First-principles data

With a mean-field microkinetic model on RPBE//rev-vdW-DF2 (worse than guessing on published processes), we obtain for thermal atomic layer deposition of Mo on Mo(111) from MoCl4 and H2, with MoCl4 dosed first (doses: 10 Pa for 2 s then 100 Pa for 10 s, with 5 s purges) (remark: this model missed its lab check; self-limited growth) a net Mo gain per ALD cycle at a substrate temperature of 200 °C of 0.40 atoms/nm² and a net Mo gain per ALD cycle at a substrate temperature of 300 °C of 0.90 atoms/nm².